Calculated properties

DD-RSH-CAM predicts that a carbon interstitial defect in InAl7N8 (space group Cm, monoclinic) (chemically ordered alloy) (remark: a lower state may be missing; this method missed its lab check) has a transition level (+2/+4) above Ev of 1.04 eV, a transition level (+2/+4) below Ec of 4.18 eV, a double donor level (+1/+2) above Ev of 2.56 eV, a double donor level (+1/+2) below Ec of 2.67 eV, a donor level (0/+1) above Ev of 3.29 eV and a donor level (0/+1) below Ec of 1.93 eV.

r2SCAN meta-GGA predicts that N occupying the oxygen site in a-InGaZnO4 cooled from the melt at 270 K/ps (parent site O, CN = 3: Zn (1.93 Å), In (2.06 Å), In (2.13 Å)) (remark: a learned potential made the glass; not checked against measurements, and a related check on crystals missed; one site in one model; includes a lasting rearrangement of the glass) has a transition level (-1/+1) above Ev of 1.08 eV.

DD-r2SCAN predicts that a substitutional cobalt impurity at the aluminum site in zinc-blende aluminum arsenide (space group F-43m, cubic) (spin state with total moment 2 μB for defect charge 0 and 3 μB for defect charge -1) has an acceptor level (-1/0) above Ev of 0.36 eV and an acceptor level (-1/0) below Ec of 1.99 eV.

HSEsol predicts that a substitutional lead impurity at the hafnium site in monoclinic hafnium oxide (space group P2_1/c, monoclinic) (global-minimum configuration found for each charge state) (remark: not checked against measurements) has a donor level (0/+1) above Ev of 0.21 eV, a ∂(ε(+1/0) − E_VBM)/∂P of -1 meV/GPa and a pressure coefficient of EC − ε(+1/0) of 12 meV/GPa.

G₀W₀@r2SCAN + r2SCAN relaxation energies gives a substitutional copper impurity at the scandium site in cubic scandium oxide (space group Ia-3, cubic) (at the 8a Wyckoff position with 6 O nearest neighbours, average distance 2.12 Å) (remark: less sure for a partly filled d or f shell; the host's gap may be too narrow; not converged with the cell's size; not checked against measurements) a double acceptor level (-2/-1) above Ev of 4.61 eV.

HSE06 hybrid DFT gives Mo on Be's site in wurtzite BeO (space group P63mc) (remark: less sure for a partly filled d or f shell; the host's gap may be too narrow) a triple donor level (+2/+3) above Ev of 1.20 eV, a triple donor level (+2/+3) below Ec of 8.36 eV, a double donor level (+1/+2) above Ev of 3.87 eV, a double donor level (+1/+2) below Ec of 5.70 eV, a donor level (0/+1) above Ev of 5.27 eV and a donor level (0/+1) below Ec of 4.29 eV.

DD-r2SCAN gives a substitutional hafnium impurity at the aluminum site in wurtzite aluminum nitride (space group P6_3mc, hexagonal) (global-minimum configuration found for each charge state) (remark: not checked against measurements) a donor level (0/+1) above Ev of 5.45 eV, a ∂(ε(+1/0) − E_VBM)/∂P of 10 meV/GPa and a pressure coefficient of EC − ε(+1/0) of 34 meV/GPa.

r2SCAN+rVV10 predicts that free-standing 2H-WS2 monolayer with C replacing one S atom and a neighbouring S atom missing from the same plane (remark: such values missed their lab check) has a double acceptor level (-2/-1) above Ev of 2.31 eV, a double acceptor level (-2/-1) below Ec of -0.34 eV and a defect level ε(-1/-2) with respect to the vacuum level of -3.64 eV.

DD-r2SCAN gives a substitutional selenium impurity at the silicon site in zinc-blende SiGe (ordered alloy, lowest-energy configuration for each charge state) (remark: not checked against measurements) a double donor level (+1/+2) above Ev of 0.31 eV, a ∂(ε(+2/+1) − E_VBM)/∂P of -1 meV/GPa and a pressure coefficient of EC − ε(+2/+1) of -16 meV/GPa.

r2SCAN+rVV10 gives tin ad-atom on a free-standing single sheet of hexagonal BN (remark: such values missed their lab check) a double donor level (+1/+2) above Ev of -1.75 eV, a defect level ε(+2/+1) with respect to the vacuum level of -7.80 eV, a donor level (0/+1) above Ev of 0.77 eV, a defect level ε(+1/0) with respect to the vacuum level of -5.28 eV, an acceptor level (-1/0) above Ev of 4.32 eV and a defect level ε(0/-1) with respect to the vacuum level of -1.72 eV.

HSE06 hybrid DFT gives Cl on O's site next to a vacancy of O in α-Al2O3 (space group R-3c) (in its lowest form at each charge) (remark: the pair may not be bound; its two charges lie on unlike sites or axes; not checked against measurements) a double donor level (+1/+2) above Ev of 3.55 eV, a ∂(ε(+2/+1) − E_VBM)/∂P of -20 meV/GPa and a pressure coefficient of EC − ε(+2/+1) of 71 meV/GPa.

r2SCAN+rVV10 + spin-orbit coupling predicts that C_Se in free-standing monolayer InSe (remark: a lower state was found; such values missed their lab check) has a double donor level (+1/+2) above Ev of -0.35 eV, a double donor level (+1/+2) below Ec of 2.40 eV and a defect level ε(+2/+1) with respect to the vacuum level of -6.59 eV.

G₀W₀@r2SCAN + r2SCAN relaxation energies predicts that a boron interstitial defect in diamond (carbon) (remark: a lower state may be missing; the guest may have taken a host atom's site; the host's gap may be too narrow; not converged with the cell's size; not checked against measurements) has a donor level (0/+1) above Ev of 1.57 eV.

DD-RSH-CAM gives Ge on Ca's site in CaF2 (space group Fm-3m) (remark: the host's gap may be too wide) a transition level (0/+2) above Ev of 7.58 eV, a transition level (0/+2) below Ec of 5.76 eV, an acceptor level (-1/0) above Ev of 10.52 eV, an acceptor level (-1/0) below Ec of 2.82 eV, a transition level (-3/-1) above Ev of 11.00 eV and a transition level (-3/-1) below Ec of 2.34 eV.

As measured, Si (Fd-3m) has a defect level below the conduction band of 0.1075 eV (for Mg, donor, interstitial Mg(0)). HISS gives interstitial Mg in diamond cubic Si (space group Fd-3m) (net spin 1 μB at charge +1 and 0 μB at charge 0) (remark: depends on the cell's size; this method missed its lab check) a donor level (0/+1) above Ev of 1.38 eV and a donor level (0/+1) below Ec of 0.03 eV.

DD-RSH-CAM predicts that a substitutional strontium impurity at the indium site in zinc-blende indium arsenide (remark: spin-orbit coupling matters here, and is left out; this method missed its lab check) has an acceptor level (-1/0) above Ev of 0.29 eV and an acceptor level (-1/0) below Ec of 0.24 eV.